BiTaSe4 (space group I41/a)
functional: DFT-r2SCAN
volumetric mass density: 7.033 g/cm^3
avg. NN distance rNN: 2.508 Å
a-axis length: 6.590 Å
lattice constant c: 15.35 Å
d_avg (Se site to first-shell neighbours): 2.410 Å